{"compound": "Ce₆Mg₂₃Si", "space_group": "Fm-3m", "method": "r²SCAN", "interband ε2 (3 eV)": 11, "interband ε2 (5 eV)": 2.9}
{"compound": "SrCaCu₁₀", "space_group": "Pmmm", "method": "r²SCAN", "interband ε2 (3 eV)": 7.1, "interband ε2 (5 eV)": 4.6}
{"compound": "Y₂RuPt", "space_group": "P4/mmm", "method": "r²SCAN", "interband ε2 (0.5 eV)": 84, "interband ε2 (0.75 eV)": 48, "interband ε2 (1 eV)": 30, "interband ε2 (1.25 eV)": 20, "interband ε2 (1.5 eV)": 14, "interband ε2 (2 eV)": 11}
{"compound": "Zr₄Os₂N", "space_group": "Fd-3m", "method": "r²SCAN", "interband ε2 (0.5 eV)": 61, "interband ε2 (0.75 eV)": 43, "interband ε2 (1 eV)": 46, "interband ε2 (1.25 eV)": 33, "interband ε2 (1.5 eV)": 37, "interband ε2 (2 eV)": 26}
{"compound": "TaW₅", "space_group": "Cmmm", "method": "r²SCAN", "interband ε2 (3 eV)": 20, "interband ε2 (5 eV)": 19}
{"compound": "Mg3Ag4Al4", "space_group": "Immm", "method": "r²SCAN", "interband ε2 (3 eV)": 11, "interband ε2 (5 eV)": 2.3}
{"compound": "BaAlSn₃", "space_group": "I4mm", "method": "r²SCAN", "interband ε2 (3 eV)": 18, "interband ε2 (5 eV)": 5.2}
{"compound": "Li₃Mg₁₃", "space_group": "Amm2", "method": "r²SCAN", "interband ε2 (0.5 eV)": 53, "interband ε2 (0.75 eV)": 31, "interband ε2 (1 eV)": 84, "interband ε2 (1.25 eV)": 71, "interband ε2 (1.5 eV)": 34, "interband ε2 (2 eV)": 12}